Simulation summary

amorphous In-Ga-Zn-O (In:Ga:Zn = 1:3:2), O atom (bonded to 1 Ga and 2 Zn at 1.78 to 1.96 Å), defect-free, quenched sample 3 / r²SCAN (remark: such values missed their lab check; a learned potential made the glass) / oxygen-17 quadrupolar coupling C_Q 5.58 MHz / electric-field-gradient (EFG) asymmetry η 0.53
c-diindium trioxide, point defect Zn_In, charge 0, spin 1/2, on the In site with 6 O at a mean 2.19 Å, about C2 symmetry, nucleus: In with 6 O at 2.12 to 2.24 Å, 2.24 Å from the atom with the most spin, mean of 2 alike / PBEsol on HSE06 geometries (remark: a lower, rearranged state exists; the isotropic part lacks core polarization) / isotropic hyperfine coupling constant a_iso for ¹¹⁵In -55.1 MHz / anisotropic ¹¹⁵In hyperfine interaction constant b (A∥ = a + 2b) -0.56 MHz
amorphous TiO2 with 4.1 OH/nm², reaction Ru(acac)3 → Ru(acac)2* + acac* (Ru(acac)3 = tris(acetylacetonato)ruthenium), 1.46 nm² cell / rev-vdW-DF2//r2SCAN+rVV10 (remark: r2SCAN+rVV10 missed its lab check on barriers; a lower, reacted state exists; one patch of a glass that a learned potential made) / activation barrier from the adsorbed state 1.47 eV
gas-phase dissociation Cu(NH2)(acac) → Cu(acac) + NH2, acac: acetylacetonato / r2SCAN-D4//ωB97X-D3(BJ) (remark: not checked against measurements; the double hybrid and the other functionals disagree) / 0 K bond dissociation energy 2.74 eV
(0001)-oriented α-Al2O3 with its surface hydroxylated to 15.3 bridging OH per nm², surface O atom (bonded to H and 2 Al, and to Zr of the adsorbate; level with the adsorbate-free surface's top heavy atom) beside the adsorbed product of the step O-H* + O-ZrCl3* → (O)2ZrCl2* + HCl (earlier: ZrCl4 binds at O-H and loses Cl as HCl), coverage 0.73 per nm² / r2SCAN ΔSCF on r2SCAN+rVV10 geometries (remark: its lab check passed, but had no case like this; the product may have lower forms) / oxygen 1s ionisation energy referred to the adsorbate-free surface's vacuum level after calibration against a single measured line 535.76 eV / binding energy offset of the oxygen 1s photoemission peak from the substrate's own peak 1.52 eV / initial-state term of ΔEB(O 1s) relative to the substrate line 0.86 eV / core-hole screening contribution to the O 1s BE shift relative to the substrate signal 0.66 eV
one copper atom incorporated on the nickel sublattice of NiSi at 0.1 Å below the Ni/Si-terminated (010) face, axes b < a < c / BEEF-vdW on rescaled rev-vdW-DF2 geometries (remark: the same calculation in rev-vdW-DF2 missed its lab check on pure metals) / E_f(Cu_Ni) vs. solid Cu and FM bulk Ni 0.60 eV / segregation energy relative to the equivalent site 5.0 Å below the surface (negative if this site is favored) -0.69 eV
bare Mo(110) slab, surface Mo atom (bonded to H and 10 Mo; level with the adsorbate-free surface's top heavy atom; one of 4 alike) beside reacted H2S (split into S (on Mo) and 2 × H (on Mo)), coverage 0.89 per nm² / r2SCAN on r2SCAN+rVV10 geometries (remark: other products may be lower) / ground-state Bader charge of Mo 0.13 e / Bader charge of Mo with the core hole (hole charge included) -0.32 e
bcc Mo(110) / D022 Al3V(112) junction, listed from the bottom up, matched at 11:3 surface cells, strained by up to 0.7%, each crystal's close-packed rows turned from the last one's by 18° / LDA + Landauer transport (remark: the same calculation in r2SCAN missed its lab check on sharp joins of pure metals; an idealized interface; sensitive to the cell, as the crystal has few channels; its magnetic state is unsure) / RA product 8.79 fΩ m² / R̄ (incident from bottom Mo) 94.0 % / mean backscattering probability for electrons from the upper Al3V 33.8 % / Landauer conductance per unit area 0.07270 ×10¹⁵ S/m²
oxidation of the Si-Si bond in the SiGe cluster model SiH2(OH)-Si(GeH3)3 by aqueous H2O2, 3 further explicit waters, etchant at 1 mol/L, a second alternative to the lowest path found, multistep oxidation / ωB97M-V/C-PCM//B3LYP-D4 (remark: this method missed its lab check) / ΔG‡(25 °C, largest rise from reactants or any earlier minimum) 105.4 kJ/mol
reaction [Pd(NH3)3(H2O)]²⁺ + NH3 ⇌ [Pd(NH3)4]²⁺ + H2O in aqueous solution / ωB97M-V/C-PCM//B3LYP-D4 with no outer waters (remark: the same calculation in ωB97M-V/SMD missed its lab check) / log10 of the stability constant at 25 °C 9.5
GaN (gallium mononitride) (No. 186), ordered alloy formed by replacing 1 out of every 2 Ga atoms with In, wurtzite structure, neutral GaInN2 cell of symmetry P3m1, In fills whole (0001) planes, in tension along [0001], other stresses relaxed / r²SCAN / lateral strain ε_lat parallel to [2-1-10] at 15% axial extension -2.0 % / lateral strain ε_lat parallel to [2-1-10] at 16.2% axial extension -1.9 % / lateral strain ε_lat parallel to [2-1-10] at 17.5% axial extension -1.8 %
gas-phase dissociative electron attachment e⁻ + NbEtF4 → NbF4 + C2H5⁻ / r2SCAN-D4//ωB97X-D3(BJ) (remark: not checked against measurements) / 0 K thermochemical threshold energy 2.63 eV
transition state in the aqueous cleavage of the Ge-Si bond of GeH(SiH3)(OH)-SiH3 (a cluster model of SiGe) by water, 3 further explicit waters, in pure water, direct path with no adduct; at this point: Ge-O forms, Ge-Si breaks and H transfer / ωB97M-V/SMD//B3LYP-D4 / Ge-Si Wiberg bond order (bond to the leaving group) 0.21 / intrinsic atomic orbital (IAO) charge on the Ge center 0.92 e / q_IAO(leaving Si) -0.23 e / bond order (Wiberg) of the nascent Ge–O bond 0.54
Σ81 (778)[1-10] symmetric tilt grain boundary in bcc W / PBEsol + Landauer transport (remark: the same calculation in r2SCAN missed its lab check) / RA product 1.13 fΩ m² / mean reflection coefficient for electrons 51.1 % / Landauer conductance per unit area 0.4537 ×10¹⁵ S/m²
clean monoclinic HfO2(001), ordered monolayer of the thiol C10H5F17S (R-SH → RS* + H*, R = 1H,1H,2H,2H-perfluorodecyl, H* on a surface anion) / rev-vdW-DF2 (remark: not checked against measurements; a small difference, which magnifies errors) / grafting energy per additional molecule between grafting densities of 1.90 and 2.53 nm⁻² (negative = favourable) -2.0 eV / grafting energy per additional molecule between grafting densities of 2.53 and 3.79 nm⁻² (negative = favourable) -1.9 eV
hydrogen interstitial (H_i) in a-In-Ga-Zn-O with In:Ga:Zn = 1:4:1, charge -1, as a hydroxyl whose O is bonded to Ga at 1.87 Å, In at 2.37 Å, with the next O 2.38 Å from H / r²SCAN (remark: a learned potential made the glass; this method's wavenumbers just missed their lab check) / harmonic wavenumber of the O–H stretching mode 3685 1/cm / bond length d(O-H) 0.970 Å / H Bader charge 0.61 e
BH3 on unpassivated, bare Co(0001), coverage 1.19 per nm², intact / vdW-DF2 (remark: the same calculation in r2SCAN+rVV10 missed its lab check) / adsorption energy E_ads, with ½ E(B2H6) as the adsorbate reference -0.55 eV
the reaction Ru(Me-amd)2(CO)2(g) + 2 [Al(CH3)2Cl]2(g) → RuAl2(s) + 2 Al(CH3)Cl2(g) + 2 CH3CHNCH3(g) + CH2NH(g) + HCN(g) + 2 CO(g) + 6 CH3(g), Me-amd: N,N'-dimethylacetamidinate / RPBE//rev-vdW-DF2 (remark: this method missed its lab check, putting depositions too far uphill) / ZPE-uncorrected reaction energy (electronic energies only) 13.66 eV / reaction free energy ΔG(T = 200 °C, pi = 1 bar for each gas) 4.79 eV / reaction free energy ΔG(T = 300 °C, pi = 1 bar for each gas) 3.17 eV / reaction free energy ΔG(T = 400 °C, pi = 1 bar for each gas) 1.58 eV
wurtzite-structure (B4) CoO(0001) with 5.7 bridging OH per nm², standing in for the native oxide of cobalt, reaction O-H* + MoO2Cl2 → O-MoO2Cl* + HCl at a full inhibitor layer of acetic acid (bound by AcOH + OH* → C2H3O2* + H2O; 5.7 per nm²), less one molecule per cell,, 1.40 nm² cell, gas at 10 Pa / transition-state theory on optB88-vdW//r2SCAN+rVV10 (remark: not checked against measurements; this method nearly closes the oxide's gap; with estimated vibrations) / Arrhenius desorption energy E_des of the gaseous product, T = 400 °C 0.46 eV / common logarithm of k_des in s⁻¹ for the volatile product at 400 °C 11.5
rhombohedral barium metatitanate (No. 160), point defect As_i, in the growth that favours it most, with chemical potentials relative to the elements of 0 eV for As / r2SCAN with HSE06 band edges (remark: a lower state may be missing; not checked against measurements) / formation energy (EF = Eg/2) 4.11 eV
methylated a-SiO2 slab modeling SiOCH, bearing 2.8 Si-CH3 groups and 1.4 OH groups per nm², reaction O-H* + Ru(chd)(CO)3 → O-Ru(CO)3(chd·H)* (Ru(chd)(CO)3 = tricarbonyl(1,3-cyclohexadiene)ruthenium) at a full inhibitor layer of butylphosphonic acid (bound by BuPO3H2 + OH* → PC4H10O3* + H2O; 0.7 per nm²), 1.45 nm² cell, gas at 10 Pa / transition-state theory on HSE06-D3(BJ)//r2SCAN+rVV10 (remark: not checked against measurements; a higher saddle may lie on the way; an unconfirmed saddle; one patch of a glass that a learned potential made; the slab may have a lower form; with estimated vibrations) / log10(k/s⁻¹) from the adsorbed state at 250 °C -19.7
H-covered Ru(0001) (1 ML, fcc sites), reaction BuSH → SBu* + H* (by S-H scission; BuSH = butanethiol), 1.01 nm² cell / r2SCAN+rVV10 / S–H separation at the saddle point for the bond that breaks 1.86 Å / lower bound on ν_imag of the transition state 343 1/cm / zero-point energy correction to the transition-state energy relative to the separated reactants -0.10 eV
Ba2PdP3 (P21/c), r2SCAN structure, axes a < b < c / r²SCAN (remark: without dispersion, so weakly bound layers or chains may lie too far apart) / average carrier speed at the Fermi level 3.19 ×10⁵ m/s
a-InGaZnO4 (cooling rate 3 K/ps), O atom (of a hydroxyl; neighbours Zn at 1.88 Å (which has 4 O), In at 2.20 Å (6 O); H at 0.997 Å; 1.0 Å from the defect) at an O vacancy holding two H (charge +2; as one H on metal and a hydroxyl; the missing O was bonded to 1 In, 1 Ga and 2 Zn; nearest metals Ga at 1.9 Å, Zn at 2.1 Å, Zn at 2.5 Å, In at 2.6 Å and Ga at 3.5 Å) / r2SCAN ΔSCF (remark: a learned potential made the glass; includes a lasting rearrangement of the glass; without the cell's charged background, about 0.2 eV higher per unit of positive charge) / ΔEB(O 1s) with respect to the pristine-film O average 0.65 eV
near-interfacial V_O defect with one N atom added, a-Al2O3 on a-InGaZnO4, 2.5 Å into the amorphous InGaZnO4 from interface 2 / HISS (remark: one site in one model; includes a wider rearrangement of the stack; an unsure charge correction; the same calculation in HSE06 missed its lab check) / (+3/+2) charge transition level above the VBM of amorphous InGaZnO4 1.80 eV
amorphous Si3N4, surface groups: 4.3 NH2/nm² + 4.3 NH/nm², MoO2Cl2 adsorbed on a full inhibitor layer of 1,2-ethanedithiol (bound by ethanedithiol + NH2* → C2H5S2* + NH3; 3.4 per nm²), 1.16 nm² cell, gas at 10 Pa / transition-state theory on rev-vdW-DF2//r2SCAN+rVV10 (remark: not checked against measurements; one patch of a glass that a learned potential made; the reference layer relaxed to a lower form; the slab has a lower form; with estimated vibrations) / common logarithm of the fraction of sites occupied by the intact molecule at equilibrium at 400 °C, disregarding reactions -10.1
interstitial H2O (molecular or as 2 OH) in a-In-Ga-Zn-O with In:Ga:Zn = 2:1:1, at a site beside a void where it rests at charge 0 as two hydroxyls, with O bonded to Zn at 2.06 Å, In at 2.11 Å, and O bonded to Ga at 1.85 Å, Zn at 2.04 Å / HISS (remark: a learned potential made the glass; not checked against measurements, and a related check on crystals missed; one site in one model) / reaction energy for dissociation of the molecule into two hydroxyls -0.63 eV
Si surface vacancy on MnP-structured IrSi(010) with mixed Ir–Si termination, ideal cut / RPBE + transition-state theory with r2SCAN vibrations (remark: the same calculation in r2SCAN missed its lab check on pure metals' adatoms; the perfect crystal would probably distort at 0 K; a lower path may exist; this ideal face wouldn't be stable in equilibrium; the crystal distorts easily, so it may depend on the cell) / log10 of the defect diffusivity along [100] in cm²/s at 300 °C -12.1
wurtzite GaN with 33.3% Lu on the cation sublattice, (0001) film at -2% biaxial strain, one quasi-random Ga32Lu16N48 cell, single domain / GGA-PBEsol (remark: the same calculation in r2SCAN+rVV10 missed its lab check) / d33,f along the film normal 4.39 pm/V
cubic boron nitride, point defect H_i, charge -1 / HSE06 (partly with r2SCAN force constants) + T-matrix (remark: not checked against measurements; the defect's scattering is probably a little low; a weak resonance can come from the cell's size) / phonon-scattering resonance frequency f_res 10 THz
F-43m InP containing 3.1×10²⁰ cm⁻³ of Cd_In defects (1.56% of In sites), periodic array of neutral dopants, at the undoped r2SCAN+rVV10 lattice / r²SCAN (remark: not checked against measurements) / average linear lattice strain if the cell were allowed to relax -0.015 % / dopant lattice expansion coefficient β = (Δa/a)/N -0.48 Å3 / calculated shift in band-gap energy when only the dopants' lattice strain is included 0.003 eV
beta-gallium sesquioxide (No. 12), H_i–V_O, on the O site with 4 Ga neighbours at a mean 2.01 Å, net spin 0 μB at charge +3 and 1 μB at charge +2, in a metastable form at charge +2 / HSE (remark: one charge is never the lowest (negative U); the pair isn't bound at some charges; such values missed their lab check) / structural relaxation energy of the q = +3 state from the atomic positions of the q = +2 state 1.08 eV / HR factor, q = +3, starting at the q = +2 geometry 25 / effective mode energy in charge state +3, one-dimensional +3/+2 configuration coordinate 37 meV / effective mode energy in charge state +2, one-dimensional +3/+2 configuration coordinate 33 meV